First-principles data

LDA run on FeLiCl4 in I-4 finished: magnetic moment = 0.8 μB per atom
HSE run on Au2TbSi2 in I4/mmm finished: magnetic moment = 1.2 μB per atom
r²SCAN run on Sc6RuIr4 in Immm finished: mean distance from Ru to its 8 nearest neighbours = 2.769 Å
HSE run on Sn7Ge7Si2 in P3m1, In substituting for Ge (site 3 of 7), 1 in 21 finished: calculated gap between filled and empty levels = 0.000 eV
HSE run on Al3CoRu2 in P4/mmm finished: density of states within about 0.4 eV of the Fermi level = 0.416 states/eV per atom
HSE run on Cu4Au5Ge in P4/mmm, (1 1 0) surface, 4.4-Å-thick slab (remark: doubtful: it includes the strain energy of another functional's geometry) finished: surface energy = 0.9 J/m²
rVV10 run on rhombohedral bismuth(III) telluride, point defect Ru_Bi, 1 out of 14 finished: calculated gap between filled and empty levels = 0.000 eV
r²SCAN+SOC run on In3Au3Pd2 in P31m, point defect Ni_Au, 1 out of 9 finished: density of states within about 0.4 eV of the Fermi level = 0.277 states/eV per atom
GAM run on Bi in P63/mmc, (11-20) surface, 10.7 Å film finished: work function = 3.8 eV; vs measured: Bi (R-3m): work function 4.22 eV (relatively uncertain value, photoemission)
r²SCAN+SOC run on MoBe12 in I4/mmm, neutral point defect Vac_Be (14-fold site), supercell of 52 atoms finished: density of states within about 0.4 eV of the Fermi level = 0.170 states/eV per atom
r²SCAN run on PtRhYSi2 in Cmme finished: lattice constant a = 5.809 Å, lattice constant b = 5.810 Å, lattice constant c = 9.914 Å
MACE-MPA-0 (machine-learned potential) run on Al5Pd2Ba in Immm finished: bulk modulus = 76 GPa
LDA run on Cd3ZnHg2O6 in C2/m (remark: doubtful: it includes the strain energy of another functional's geometry) finished: energy of mixing from CdHgO2 and CdZnO2 in the R-3m structure = 54.01 meV/atom
optPBE-vdW run on La3NPBi in P21/m, (0 1 0) surface, 8.6-Å-thick slab (remark: doubtful: it includes the strain energy of another functional's geometry) finished: surface energy = 1.0 J/m²
r²SCAN run on Rh5Ru3 in Pmm2 finished: density of states within about 0.4 eV of the Fermi level = 1.192 states/eV per atom
LDA run on AlInSc2C in P4/mmm finished: density of states within about 0.4 eV of the Fermi level = 0.257 states/eV per atom
vdW-DF-cx run on MoVPtSe6 in Cm, two-dimensional crystal, 1 monolayer finished: calculated band gap = 0.0 eV
r²SCAN run on cobalt diselenide in P-3m1, two-dimensional crystal, N = 2 layers finished: work function = 5.7 eV
HSE run on Ta3NbV in C2/m, (100) surface, 19.8 Å film finished: work function = 3.6 eV
HSE run on Bi3Ba in Pm-3m, (1 1 1) surface, 5.8-Å-thick slab (remark: doubtful) finished: work function = 3.2 eV
r²SCAN run on Ir2Rh9Pt in P4/mmm, neutral Rh vacancy (site 4 of 4), 48-atom cell finished: density of states within about 0.4 eV of the Fermi level = 1.248 states/eV per atom
optPBE-vdW run on Cu4Al, (110) film, about 12 Å thick ({210} on the underlying cubic axes) finished: work function = 4.5 eV
r²SCAN run on ZrMoSi4C6 in Pmm2, Sc substituting for Zr, 1 in 4 finished: substitution energy = -0.2 eV
v2-sregTM run on NiCo4PdCu2 in P4/mmm finished: density of states within about 0.4 eV of the Fermi level = 0.942 states/eV per atom, spin polarisation near the Fermi level = -66.24 %, largest spin moment on one atom = 1.845 μB